{"formula": "glassy HfO2", "case": "reaction Hf-O + H2O → Hf-OH + H-O of one molecule with one Hf-O bond, one typical reaction site, bond length 2.2 Å, first shell of the attacked Hf: 6 O, of the leaving O: 4 Hf at 99°, 102° and 105° to the bond", "xc": "rev-vdW-DF2 on r2SCAN+rVV10 geometries", "remark": "barely checked against measurements; a learned potential made the glass; other bonds change too; probably about 0.2 eV too low, to judge by coupled cluster on molecules; the search is unsure in glasses with a metal; includes the molecule's move from another atom, where it may react more easily; the attacked bond doesn't fully break; a higher saddle may lie on the way", "reaction barrier measured from the molecule's most stable state beside the bond [eV]": 2.85}
{"formula": "gaseous P(OH)3", "xc": "PBE0-D3(BJ)", "total dipole moment [D]": 1.72, "HOMO energy, E_HOMO [eV]": -7.35, "theoretical HOMO/LUMO gap, ΔEH-L [eV]": 7.05, "E_ZPE [kJ mol⁻¹]": 114.3, "standard molar entropy S°_m(298 K) [J/(mol K)]": 311, "harmonic vibrational frequency of the most intense IR band [cm⁻¹]": 866}
{"formula": "t-zirconia", "case": "platinum at the zirconium position (PtZr)", "xc": "HSE06", "remark": "spin-orbit coupling matters here, and is left out; less sure for a partly filled d or f shell; an unsure finite-size correction; the carriers may be the host's own; a charge may not be stable; the host's gap may be too narrow", "(5+/6+) transition level above the valence band [eV]": 0.42, "(5+/6+) transition level below the conduction band [eV]": 5.32}
{"formula": "pair of neutral Mg and Se atoms in vacuum", "case": "lowest-energy electronic solution found, vs. two non-interacting atoms", "xc": "scalar-relativistic r2SCAN", "remark": "not checked against measurements", "potential energy of interaction with the atoms 1.1 Å apart [eV]": 45.30, "potential energy of interaction with the atoms 1.2 Å apart [eV]": 30.82, "potential energy of interaction with the atoms 1.3 Å apart [eV]": 20.87, "potential energy of interaction with the atoms 1.4 Å apart [eV]": 13.74, "potential energy of interaction with the atoms 1.5 Å apart [eV]": 8.549, "potential energy of interaction with the atoms 1.6 Å apart [eV]": 4.805}
{"formula": "the gas-phase dissociative electron attachment e⁻ + InMe2(dmp) → InMe2 + dmp⁻", "case": "dmp: 3-dimethylaminopropyl", "xc": "ωB97M-V//ωB97X-D3(BJ)", "remark": "not checked against measurements", "0 K thermochemical threshold energy [eV]": 3.25}
{"formula": "complexation equilibrium [Mn(H2O)6]²⁺ + H3SiO4⁻ ⇌ [Mn(H3SiO4)(H2O)5]⁺ + H2O in water", "case": "ligand, in any protonation state: silicate", "xc": "PBE0-D3(BJ)/SMD//B3LYP-D4 with 12 explicit outer waters", "remark": "the same calculation in ωB97M-V/SMD missed its lab check; the method's mean absolute error on like measurements is 2.2 log units", "decadic logarithm of the complexation constant at 25 °C": 1.7}
{"formula": "In-Ga-Zn oxide (amorphous, 3:1:1 metal atomic ratio)", "case": "O vacancy (charge +1; the missing O was bonded to 2 In and 1 Ga; nearest metals Ga at 1.8 Å, In at 2.0 Å, In at 2.9 Å, In at 3.3 Å and Zn at 3.3 Å)", "xc": "HSE06 on r2SCAN geometries", "remark": "not checked against measurements; a learned potential made the glass; this form is never the stable one in HSE06", "standard deviation of the full EPR spectrum due to In, Ga and H hyperfine splittings [mT]": 229.6, "standard deviation of the complete electron paramagnetic resonance line shape from hyperfine coupling to all indium, gallium and hydrogen nuclei but the single largest contributor [mT]": 45.8, "spin participation ratio (as a fraction of a cell of about 170 atoms)": 0.048}
{"formula": "In-Ga-Zn oxide (amorphous, 3:1:2 metal atomic ratio)", "case": "96 O atoms, melt-quench model no. 6, without defects", "xc": "r²SCAN", "remark": "not checked against measurements; a learned potential made the glass", "atom-to-atom spread (1σ) of the initial-state O 1s shift [eV]": 0.34, "lowest initial-state O 1s core-level shift (CLS) with respect to the mean binding energy [eV]": -0.92, "largest upward shift of the O 1s core-level binding energy from its site-averaged value (initial-state model) [eV]": 1.00}